Computed values

crystal & symmetry & system & theory & result \\
\hline
L12 TiPt3 & Pm-3m, #221 & Mo_Ti, site fraction 1/8 & HISS & near-Fermi-level density of states (DOS, window half-width ≈ 0.4 eV) 0.258 states/eV per atom; spin polarisation near the Fermi level 32.03 %; M_tot per cell 3.161 μ_B; maximum local spin moment 2.136 μ_B \\
L12 Pt3Ag & Pm-3m & - & DFT-HSE06 & near-Fermi-level density of states (DOS, window half-width ≈ 0.4 eV) 0.626 states/eV per atom \\
Ni4Co8Pd3Pt & P3m1 & - & DFT-PBEsol & near-Fermi-level density of states (DOS, window half-width ≈ 0.4 eV) 1.067 states/eV per atom; spin polarisation near the Fermi level -56.94 %; G_VRH 98.24 GPa; Hill-averaged Young's modulus 257.5 GPa; elastic tensor component C11 382.6 GPa; elastic tensor component C12 164.9 GPa \\
CoNi3Ag2Sb8 & Cm, #8 & - & DFT-r2SCAN & near-Fermi-level density of states (DOS, window half-width ≈ 0.4 eV) 0.430 states/eV per atom \\
Nb4ZnAlC2 & P-6m2, #187 & - & r²SCAN+SOC & near-Fermi-level density of states (DOS, window half-width ≈ 0.4 eV) 0.426 states/eV per atom \\
Ca5Cu2Cd & Fmmm, #69 & - & HSE03 & near-Fermi-level density of states (DOS, window half-width ≈ 0.4 eV) 0.595 states/eV per atom \\
Ca2Pd4AgSb3 & P-4m2, #115 & - & DFT-PBEsol & near-Fermi-level density of states (DOS, window half-width ≈ 0.4 eV) 0.447 states/eV per atom \\
PtNi2Si3 & R3m & neutral Pt vacancy, 24-atom cell & DFT-r2SCAN & near-Fermi-level density of states (DOS, window half-width ≈ 0.4 eV) 0.385 states/eV per atom \\
Sc3Au2Ga4 & C2/m, #12 & Si_Ga (next to 1 Au and 2 Ga), site fraction 1/16 & BEEF-vdW & near-Fermi-level density of states (DOS, window half-width ≈ 0.4 eV) 0.496 states/eV per atom \\
Cs4CaF5 & I4/m & neutral F vacancy (next to 2 Ca), 30-atom cell & r²SCAN+SOC & near-Fermi-level density of states (DOS, window half-width ≈ 0.4 eV) 0.218 states/eV per atom \\
Ni5Si2 & Cccm & neutral Ni vacancy (13-fold site), 28-atom cell & DFT-HSE06 & near-Fermi-level density of states (DOS, window half-width ≈ 0.4 eV) 0.316 states/eV per atom \\
Zr5Ge3 & P63/mcm, #193 & Cr_Ge, doped with 8.33% chromium & DFT-r2SCAN & near-Fermi-level density of states (DOS, window half-width ≈ 0.4 eV) 0.599 states/eV per atom \\
Ni5GeSi & P4/mmm, #123 & Al_Ge, site fraction 1/4 & DFT-HSE06 & near-Fermi-level density of states (DOS, window half-width ≈ 0.4 eV) 0.253 states/eV per atom \\
CaZn3Ge2 & C2/m & - & vdW-DF2 & near-Fermi-level density of states (DOS, window half-width ≈ 0.4 eV) 0.229 states/eV per atom \\
Sn5TeSe5 & P-1, #2 & neutral Se_Sn (site 1 of 3), 33-atom simulation cell & optB88-vdW & near-Fermi-level density of states (DOS, window half-width ≈ 0.4 eV) 0.415 states/eV per atom \\
Cu2HgSnSTe3 & Cm, #8 & In_Hg, site fraction 1/4 & SG4 & near-Fermi-level density of states (DOS, window half-width ≈ 0.4 eV) 0.208 states/eV per atom \\
GeSi7 & R-3m & - & DFT (LDA) & near-Fermi-level density of states (DOS, window half-width ≈ 0.4 eV) 0.459 states/eV per atom \\
Hf5Rh4Zn & P4/mmm, #123 & - & DFT-PBEsol & near-Fermi-level density of states (DOS, window half-width ≈ 0.4 eV) 0.736 states/eV per atom \\
Ba2Pt3CuGe4 & C222 & Ni substituting for Pt (4-fold site), 1 in 9 & DFT-PBEsol & near-Fermi-level density of states (DOS, window half-width ≈ 0.4 eV) 0.515 states/eV per atom \\
RuRhAl12 & Amm2, #38 & neutral Rh_Ru, 56-atom simulation cell & DFT-r2SCAN & near-Fermi-level density of states (DOS, window half-width ≈ 0.4 eV) 0.303 states/eV per atom \\
Nb2VCN2 & Pm, #6 & - & DFT-PBEsol & near-Fermi-level density of states (DOS, window half-width ≈ 0.4 eV) 0.492 states/eV per atom \\
Zr2PS2 & R-3m & Cl substituting for S, 1 in 14 & SOGGA11 & near-Fermi-level density of states (DOS, window half-width ≈ 0.4 eV) 0.334 states/eV per atom \\
Pd3Ni3GeSi2 & P31m, #157 & Sb_Si, site fraction 1/6 & DFT-PBEsol & near-Fermi-level density of states (DOS, window half-width ≈ 0.4 eV) 0.251 states/eV per atom \\
VRh3 & Pm-3m, #221 & - & AM05 & near-Fermi-level density of states (DOS, window half-width ≈ 0.4 eV) 0.766 states/eV per atom \\
LaTi7Ni4 & I-4m2, #119 & middle dopant pair & optPBE-vdW & near-Fermi-level density of states (DOS, window half-width ≈ 0.4 eV) 1.444 states/eV per atom \\
TiMoSiC3 & P3m1, #156 & neutral Vac_Mo (site 2 of 2), 48-atom simulation cell & DFT-r2SCAN & near-Fermi-level density of states (DOS, window half-width ≈ 0.4 eV) 0.260 states/eV per atom \\
LaPd6Si4 & P-6m2 & Ge substituting for Si (9-fold site), 1 in 12 & DFT-PBEsol & near-Fermi-level density of states (DOS, window half-width ≈ 0.4 eV) 0.442 states/eV per atom \\
ZrPtIn5 & P4/mmm, #123 & neutral C_i, 28-atom simulation cell & DFT (LDA) & near-Fermi-level density of states (DOS, window half-width ≈ 0.4 eV) 0.419 states/eV per atom \\
Mg2NbRh4In & P4/mmm, #123 & Pt_Rh, site fraction 1/16 & DFT-HSE06 & near-Fermi-level density of states (DOS, window half-width ≈ 0.4 eV) 0.263 states/eV per atom \\
NbW3Se7Te & P3m1, #156 & - & TM & near-Fermi-level density of states (DOS, window half-width ≈ 0.4 eV) 0.273 states/eV per atom \\
Ti2TaNbCo12 & P4/mmm & neutral Nb-on-Ti antisite, 32-atom cell & DFT-PBEsol & near-Fermi-level density of states (DOS, window half-width ≈ 0.4 eV) 1.187 states/eV per atom \\
V3NiO8 & C2, #5 & neutral H_i, 24-atom simulation cell & DFT-HSE06 & near-Fermi-level density of states (DOS, window half-width ≈ 0.4 eV) 0.018 states/eV per atom; M_tot per cell 7 μ_B; maximum local spin moment 1.696 μ_B \\